PBEsol ΔSCF on r2SCAN+rVV10 geometries gives a surface O atom (bonded to 2 Si; 1.5 Å below the surface's top heavy atom; one of 4 alike) of α-cristobalite SiO2(101) with 4.9 Si-H per nm² (remark: its lab check passed, but had no case like this) an O 1s core ionization energy (vacuum-level reference, calibrated using one measured peak) of 537.71 eV.

r2SCAN gives N on O's site next to a vacancy of O in alpha-Al2O3 in R-3c (charge -1) an average Bader charge of 2 Al atoms 1.5 Å from the defect center of 2.45 e, a net atomic charge from Bader analysis for one Al atom 2.2 Å from the center of the defect of 1.90 e, a net atomic charge from Bader analysis for one O atom 2.2 Å from the center of the defect of -1.70 e, a net atomic charge from Bader analysis for one Al atom 2.3 Å from the center of the defect of 2.49 e, an average Bader charge of 2 O atoms 2.4 Å from the defect center of -1.69 e and a net atomic charge from Bader analysis for one Al atom 2.8 Å from the center of the defect of 1.72 e.

r2SCAN gives the Al-Al pair (Al on Ru's site) in Ru in P63/mmc (96-site supercell, 3.77 Å apart, on lattice sites 3.79 Å apart, sharing 4 host neighbours) a relaxation volume change ΔV_rel on pairing of 0.0 Å³, a maximum displacement d_max of the host atoms of 0.04 Å, a net Bader charge of aluminum of 2.00 e, a shortest aluminum-ruthenium distance of 2.66 Å and an Al off-site displacement of 0.01 Å.

r2SCAN + SOC gives Nb2B3 in Cmcm (remark: not checked against measurements) a square of the intraband plasma energy along the a axis of 32.1 eV², a squared Drude plasma frequency (ħω_p)² along b of 22.9 eV² and a cc component of the squared intraband plasma frequency, (ħω_p,cc)² of 40.3 eV².

rev-vdW-DF2 gives stepped Ir(211) with one top-plane Ir atom replaced by Zn a Δz of Zn from the topmost clean-surface atoms (positive outward) of 0.12 Å, a shift of Zn from its lattice site of 0.12 Å, a minimum Zn–Ir interatomic distance of 2.71 Å, a Bader effective charge of Zn of 0.42 e and a maximum host-atom displacement Δr_max of 0.06 Å.

rev-vdW-DF2//r2SCAN+rVV10 predicts that the etch step *HfCl + HCl(g) → *HfCl-Cl + H (on 1 O) (HCl splitting its H-Cl bond; once the site has reacted with 1 HCl) on bare monoclinic HfO2(001) (1.06 nm² cell) (remark: not checked against measurements; the surface is metastable, as it has a lower form) has an initial-state adsorption energy E_ads (negative values indicate binding) of -0.22 eV and a product energy with respect to the separated reactants of -0.88 eV.

r2SCAN+rVV10//rev-vdW-DF2 gives 1/2 Mo2Cl10(s) → MoCl5(g) (molecular crystal, space group C2/m, 3 formula units per primitive cell) (remark: the same calculation in rev-vdW-DF2 missed its lab check on differences between like compounds; the crystal's electronic state is unsure) a static energy of sublimation ΔE_sub, phonons and molecular vibrations excluded of 97.8 kJ/mol and a latent heat of sublimation at 298 K of 93.0 kJ/mol.

r2SCAN (VASP) gives Si-site Ti at the (111) ESF in silicon in Fd-3m (charge 0) a Bader charge of Ti at the site nearest the fault plane of 1.2 e, a minimum Ti–Si separation for the site nearest the fault plane of 2.503 Å, an off-center displacement of Ti at the site closest to the fault plane of 0.07 Å, a Bader charge of Ti far from the fault of 1.2 e, a distance from Ti to its nearest Si neighbor in the bulk-like region far from the fault of 2.503 Å and an off-site shift Δr(Ti) at a site remote from the fault of 0.01 Å.

HSE06 on r2SCAN geometries gives an O atom (bonded to 3 In and 1 Ga at 1.87 to 2.47 Å) in amorphous InGaZnO4 (defect-free, quenched sample 5) (remark: such values missed their lab check; a learned potential made the glass) a C_Q (e²qQ/h) of ¹⁷O of 3.04 MHz.

LAK on r2SCAN geometries gives an O atom (neighbours Ga at 1.83 Å (which has 3 O), In at 2.07 Å (5 O), In at 2.28 Å (6 O); 3.05 Å from the defect) at an O vacancy (charge +1; the missing O was bonded to 1 In and 2 Ga; nearest metals Ga at 1.8 Å, Ga at 1.8 Å, In at 2.5 Å, Ga at 3.0 Å and Zn at 3.2 Å) in amorphous In-Ga-Zn-O (In:Ga:Zn = 1:3:2) (remark: a learned potential made the glass; this form is never the stable one in HSE06) a l = 0 component of the spin population in the atom's PAW augmentation sphere of 0.004 electrons and a p contribution to the atom's net spin in its projector augmented-wave (PAW) sphere of 0.076 electrons.

r2SCAN gives an In atom (bonded to 4 O; to 6 O without the defect; 3.35 Å from the defect) at interstitial H (charge -1; as a hydroxyl; nearest metals Zn at 2.5 Å, Zn at 2.6 Å, In at 2.6 Å, In at 2.8 Å and Ga at 2.8 Å) in amorphous In-Ga-Zn-O (In:Ga:Zn = 2:1:1) (remark: such values missed their lab check, which had only other elements; a learned potential made the glass; metals trap two of the electrons, and in HSE06 such forms are almost never as stable as charge +1; includes a lasting rearrangement of the glass) a ¹¹⁵In quadrupolar coupling constant C_Q of -143 MHz and an electric field gradient asymmetry parameter of 0.55.

PBEsol on rescaled r2SCAN geometries predicts that a free-standing (100) slab, 0.75 nm thick, of AlIr in Pm-3m (5 atomic layers, both faces Al-terminated, 300 K, current along [011]) (remark: not checked against measurements) has a ballistic conductance per unit width of 5.01 G₀/nm, a Sharvin conductance per unit cross section G_Sh/A of 0.519 ×10¹⁵ S/m², a ballistic conductance per area normalized to the bulk value of 1.62, a relative conductivity σ/σ_bulk (constant-τ approximation, same τ for both) of 0.932 and a fraction of the ballistic conductance carried by the more conductive spin channel of 50 %.

r2SCAN gives a beryllium–vacancy defect pair (Be_Al–Va_Al) in wurtzite aluminum nitride in P6_3mc (net spin 1 μB at charge +1 and 0 μB at charge 0, in a metastable form at charge +1) (remark: the same atoms are lower as another defect; may be a broken-symmetry spin state; the spin is unsure; such values missed their lab check) an effective vibrational quantum ħΩ at charge +1 along the generalized coordinate Q between charge states +1 and 0 of 43 meV, a relaxation energy in charge state 0, from the equilibrium geometry of charge state +1 of 0.80 eV, a HR factor, q = 0, starting at the q = +1 geometry of 12 and an effective vibrational quantum ħΩ at charge 0 along the generalized coordinate Q between charge states +1 and 0 of 61 meV.

r2SCAN gives interstitial oxygen diffusion in rhodium aluminide in Pm-3m (remark: not checked against measurements) a migration barrier for 3D diffusion without ZPE correction of 0.36 eV and a ZPE-corrected migration barrier for 3D diffusion of 0.35 eV.

B3LYP-D4/C-PCM with no outer waters predicts that aqueous [Co(C2H4O7P2)(H2O)4]²⁻ (octahedral, quartet, ligand bound by 2 phosphoryl O, protonated at alcohol O; ligand, in any protonation state: 1-hydroxyethane-1,1-diphosphonate) has a shortest bond length from Co to the ligand's phosphoryl O of 2.049 Å, a longest bond length from Co to the ligand's phosphoryl O of 2.057 Å, a minimum Co–O(H2O) bond distance of 2.164 Å and a longest Co–O(aqua) distance of 2.190 Å.

DD-RSH-CAM predicts that substitutional aluminum on the gallium site in zinc blende gallium antimonide in F-43m has a minimum Al–Sb interatomic distance in charge state 0 of 2.64 Å and a distance of the Al atom from the lattice site, charge 0 of 0.01 Å.

rev-vdW-DF2//r2SCAN+rVV10 gives the reaction N-H* + Hf(NEtMe)4 → N-Hf(NEtMe)3* + HNEtMe (first ligand exchange) on (0001) surface of β-Si3N4 covered by 6.0 NH2 and 6.0 NH per nm² (1.50 nm² cell) (remark: r2SCAN+rVV10 missed its lab check on barriers) an energy barrier measured from the adsorbed state of 0.97 eV, an apparent barrier referenced to separated reactants of 0.14 eV and a backward barrier from the adsorbed products of 0.34 eV.

r2SCAN + a Boltzmann size-effect model predicts that BiLi in P4/mmm ((101) top surface, current in that plane and perpendicular to [010], single crystal with fully diffuse surfaces) (remark: not checked against measurements; its bulk resistivity comes from a calculation that missed its lab check) has a 295 K resistivity of a square nanowire, 5 nm × 5 nm cross-section of 47.5 μΩ·cm, a 295 K resistivity of a square nanowire, 10 nm × 10 nm cross-section of 32.0 μΩ·cm and a 295 K resistivity of a square nanowire, 20 nm × 20 nm cross-section of 24.3 μΩ·cm.

transition-state theory with Eckart tunneling on ωB97M-V//ωB97X-D3(BJ) predicts that the bimolecular gas-phase addition step HCl + MoO2Br2 → MoO(OH)Br2Cl (remark: not checked against measurements; part of the path wasn't followed, so the barrier may be higher; may be far slower at low pressure) has a log₁₀ reaction probability per collision (100 °C, high-pressure limit) of -13.4, a log₁₀ reaction probability per collision (200 °C, high-pressure limit) of -11.5, a log₁₀ reaction probability per collision (300 °C, high-pressure limit) of -10.2 and a log₁₀ reaction probability per collision (400 °C, high-pressure limit) of -9.3.

LAK on r2SCAN geometries gives an In atom (bonded to 6 O; 3.91 Å from the defect) at an O vacancy (charge +2; the missing O was bonded to 2 In and 1 Ga; nearest metals In at 2.0 Å, In at 2.2 Å, Ga at 2.3 Å, In at 3.6 Å and Zn at 3.8 Å) in amorphous In-Ga-Zn-O (In:Ga:Zn = 10:1:1) (remark: such values missed their lab check, which had only other elements; a learned potential made the glass; includes a lasting rearrangement of the glass) a ¹¹⁵In quadrupolar coupling constant C_Q of -334 MHz.

r2SCAN+rVV10 gives a free-standing (100) film of 8 cation layers cut from anatase (I41/amd) TiO2 (bare) (remark: not checked against measurements; the k-mesh can miss a band edge) a two-surface average ionization energy (IE) of 7.38 eV, an E_ea averaged over the two sides of 4.75 eV and a calculated VBM–CBM gap (counting any surface states) of 2.62 eV.

ωB97M-V//ωB97X-D3(BJ) predicts that gaseous MnBr(CO)3 (name: bromotricarbonylmanganese) (remark: not checked against measurements; the double hybrid and the other functionals disagree) has an IE_v of 9.12 eV.

binary-encounter-Bethe (BEB) theory on Hartree-Fock orbitals with an ωB97M-V threshold predicts that gaseous TaO(OMe)2 (name: dimethoxooxotantalum) (remark: not checked against measurements; Hartree-Fock's electronic state may differ from DFT's) has a total electron-impact ionization cross section at the peak of 13.8 Å² and an electron impact energy at maximum σ_ion of 86 eV.

PBE0-D3(BJ) predicts that the gas-phase reaction Fe(CO)4(NCMe) → Fe(CO)3(NCMe) + CO (NCMe: acetonitrile) (remark: this method missed its lab check; a ground state's spin is unsure) has a bond dissociation energy at 298 K (as an enthalpy) of 114.1 kJ/mol and a ΔS_rxn at 298 K and 1 bar of 192 J/(mol K).